Computed values

LAK on r²SCAN geometries predicts that an In atom (bonded to 5 O; 3.81 Å from the defect) at interstitial H (charge +1; as a hydroxyl; nearest metals Zn at 2.4 Å, Zn at 2.6 Å, In at 2.7 Å, Ga at 3.0 Å and In at 3.0 Å) in InGaZnO4 (amorphous, quench rate = 270 K/ps) (remark: such values missed their lab check, which had only other elements; a learned potential made the glass; includes a lasting rearrangement of the glass) has a ¹¹⁵In NMR quadrupolar coupling parameter C_Q of 324 MHz.